Calculated properties

Formula	Symmetry	Case	Functional	Remark	Ionization energy [eV]
NaCrF6(101)	Pnma	-	r2SCAN+U+rVV10	-	8.8
AcSBr(100)	P21/c	-	r2SCAN+rVV10	-	6.3
Tm3B5O12	Pmna	(001) surface	r²SCAN	4f levels left out	5.9
Sc2SeS2	Immm	(011) surface	r²SCAN	-	6.2
Na2ReO4(001)	I4/mmm	-	r²SCAN	-	2.8
ullmannite-type IrSbSe(100)	-	-	r2SCAN+rVV10	-	5.1
LiMg2InTe4(102)	I-42m	-	r2SCAN+rVV10	-	5.7
MgZnInIrTeO8	P21	(100) surface	r²SCAN	-	5.5
Rb2UO4(001)	I4/mmm	-	r2SCAN+rVV10	-	3.8
Mg3Se2S(103)	Immm	-	r2SCAN+rVV10	-	5.6
Cu2ZnSiS4(100)	P21/m	-	r2SCAN+rVV10	-	5.1
Cs2Sr4Te5(0001)	P-3m1	-	r2SCAN+rVV10	-	1.3
CsHf2N3(0001)	P-3m1	-	r²SCAN	-	1.0
FeGaO3(0001)	R-3	-	r²SCAN	-	5.7
Ag3VTe4	P-43m	(100) surface	r²SCAN	-	4.3
As2O5(011)	Pnma	-	r2SCAN+rVV10	-	9.5
LaIrO3	Pnma	(201) surface	r²SCAN	-	3.5
BiAuO2(11-1)	C2/c	-	r²SCAN	-	4.2
Ca3PbSe4(100)	I4/mmm	-	r2SCAN+rVV10	-	4.5
RbAl6O2N5(001)	P-4m2	-	r2SCAN+rVV10	-	0.9
MnZr(BO3)2(0001)	R-3	-	r2SCAN+U	-	5.0
Li3Sb(OH)6Cl2	P321	(10-10) surface	r2SCAN+rVV10	-	7.8
Y3InO6(21-34)	R-3	-	r²SCAN	-	4.8
ScGaO3(11-20)	P63cm	-	r²SCAN	-	6.7